Calculated properties

According to MACE-MPA-0 (machine-learned potential), InBAsSb (R3m, rhombohedral) has a shear modulus (Hill average) of 20.83 GPa, a Young's modulus (Hill average) of 55.60 GPa, an elastic constant C11 of 84.94 GPa, an elastic constant C12 of 39.05 GPa, an elastic constant C13 of 39.40 GPa and an elastic constant C33 of 101.0 GPa.
According to PET-OMat-S (machine-learned potential), rock-salt zinc(II) oxide (Fm-3m, cubic) (+1.6% biaxial strain in the (001) plane, other dimensions held) has an energy relative to the unstrained cell of 5.321 meV/atom and a mean in-plane stress, positive in tension of 5.036 GPa.
At the DFT-PBEsol level, Ta2Si6CGe7 (P3m1, trigonal) shows a density of states within about 0.4 eV of the Fermi level of 0.595 states/eV per atom.
At the rev-vdW-DF2 level, PtWTe4 (P2/m, monoclinic) shows a density of states within about 0.2 eV of the Fermi level of 0.620 states/eV per atom, a shear modulus (Hill average) of 21.31 GPa and a Young's modulus (Hill average) of 54.75 GPa.